HfZrTiNi2Pd2As4 (space group Pm), conduction electrons by HSE06 + SOC → (S²σ/τ)_max at room temperature 4.1 ×10¹⁰ W/(m K² s), (S²σ/τ)_max at T = 600 K 12 ×10¹⁰ W/(m K² s), (S²σ/τ)_max at T = 900 K 12 ×10¹⁰ W/(m K² s)
pyrite-type MgTe2 (space group Pa-3), holes by HSE06 + SOC → (S²σ/τ)_max at room temperature 21 ×10¹⁰ W/(m K² s), (S²σ/τ)_max at T = 600 K 43 ×10¹⁰ W/(m K² s), (S²σ/τ)_max at T = 900 K 58 ×10¹⁰ W/(m K² s)
ZnGeAsP (space group Cc), conduction electrons by r²SCAN + SOC → peak thermoelectric power factor per relaxation time at room temperature for a thermopower magnitude of 100 μV/K or more 16 ×10¹⁰ W/(m K² s)
AgAlP2Se6 (space group C2), holes by HSE06 + SOC → (S²σ/τ)_max at room temperature 13 ×10¹⁰ W/(m K² s), (S²σ/τ)_max at T = 600 K 23 ×10¹⁰ W/(m K² s), (S²σ/τ)_max at T = 900 K 28 ×10¹⁰ W/(m K² s)
KTbS2 (space group R-3m), positive charge carriers (holes) by HSE06 → (S²σ/τ)_max at room temperature 11 ×10¹⁰ W/(m K² s), (S²σ/τ)_max at T = 600 K 26 ×10¹⁰ W/(m K² s), (S²σ/τ)_max at T = 900 K 46 ×10¹⁰ W/(m K² s)
NdN (neodymium mononitride) (space group Fm-3m), positive charge carriers (holes) by r²SCAN + SOC (remark: The undoped crystal's own electrons and holes change the coefficient by 10 μV/K or more up to 10¹⁹ per cm³ at 300 K, up to 10²⁰ at 600 K and up to 10²⁰ at 900 K, and the second set's often at heavier doping and lower temperature too. Those values, of which some even have their sign reversed, hang on the gap, and on giving electrons and holes the same relaxation time. r2SCAN usually makes a gap too narrow. In the DFT code and without spin-orbit coupling, HSE06 gives these bands a gap of 0.58 eV) → (S²σ/τ)_max at room temperature 31 ×10¹⁰ W/(m K² s), (S²σ/τ)_max at T = 600 K 98 ×10¹⁰ W/(m K² s), (S²σ/τ)_max at T = 900 K 170 ×10¹⁰ W/(m K² s)
MgCdSe2 (space group P-4m2), conduction electrons by HSE06 + SOC → (S²σ/τ)_max at room temperature 1.7 ×10¹⁰ W/(m K² s), (S²σ/τ)_max at T = 600 K 4.6 ×10¹⁰ W/(m K² s), (S²σ/τ)_max at T = 900 K 8.2 ×10¹⁰ W/(m K² s)
Ga2MoO6 (space group P42/mnm), conduction electrons by r²SCAN + SOC (remark: The undoped crystal's own electrons and holes change the coefficient by 10 μV/K or more up to 10¹⁸ per cm³ at 900 K, and the second set's often at heavier doping and lower temperature too. Those values hang on the gap, and on giving electrons and holes the same relaxation time. r2SCAN usually makes a gap too narrow. HSE06 gives these bands a gap of 2.00 eV) → (S²σ/τ)_max at room temperature 4.4 ×10¹⁰ W/(m K² s), (S²σ/τ)_max at T = 600 K 12 ×10¹⁰ W/(m K² s), (S²σ/τ)_max at T = 900 K 21 ×10¹⁰ W/(m K² s)
Zn2TeSe (space group P3m1), positive charge carriers (holes) by r²SCAN + SOC (remark: The undoped crystal's own electrons and holes change the coefficient by 10 μV/K or more up to 10¹⁸ per cm³ at 900 K, and the second set's often at heavier doping and lower temperature too. Those values hang on the gap, and on giving electrons and holes the same relaxation time. r2SCAN usually makes a gap too narrow. HSE06 gives these bands a gap of 1.21 eV) → (S²σ/τ)_max at room temperature 3.5 ×10¹⁰ W/(m K² s), (S²σ/τ)_max at T = 600 K 9.9 ×10¹⁰ W/(m K² s), (S²σ/τ)_max at T = 900 K 18 ×10¹⁰ W/(m K² s)
Hg2P3Cl (space group C2/c), positive charge carriers (holes) by r²SCAN + SOC → (S²σ/τ)_max at room temperature 7.3 ×10¹⁰ W/(m K² s), (S²σ/τ)_max at T = 600 K 19 ×10¹⁰ W/(m K² s), (S²σ/τ)_max at T = 900 K 32 ×10¹⁰ W/(m K² s)
MgS2O7 (magnesium pyrosulfate) (space group P-1), conduction electrons by HSE06 + SOC → (S²σ/τ)_max at room temperature 3.2 ×10¹⁰ W/(m K² s), (S²σ/τ)_max at T = 600 K 8.9 ×10¹⁰ W/(m K² s), (S²σ/τ)_max at T = 900 K 16 ×10¹⁰ W/(m K² s)
TeS (space group P1), positive charge carriers (holes) by r²SCAN + SOC (remark: The undoped crystal's own electrons and holes change the coefficient by 10 μV/K or more up to 10¹⁸ per cm³ at 900 K, and the second set's often at heavier doping and lower temperature too. Those values hang on the gap, and on giving electrons and holes the same relaxation time. r2SCAN usually makes a gap too narrow. HSE06 gives these bands a gap of 1.33 eV) → (S²σ/τ)_max at room temperature 21 ×10¹⁰ W/(m K² s), (S²σ/τ)_max at T = 600 K 49 ×10¹⁰ W/(m K² s), (S²σ/τ)_max at T = 900 K 70 ×10¹⁰ W/(m K² s)